ScCaSe$_2$ in P4/mmm, tetragonal was studied in PBEsol, where its lowest q = 0 optical phonon frequency ν$_{opt}$ (minus sign if imaginary) equals 87.70 cm⁻¹.
A neutral vacancy on the Mg sublattice in Ir$_2$Mg$_2$Si in P4/mbm, tetragonal (supercell of 40 atoms) was studied in HISS, where its density of states N(E) averaged over approximately E$_F$ ± 0.4 eV equals 0.238 states/eV per atom.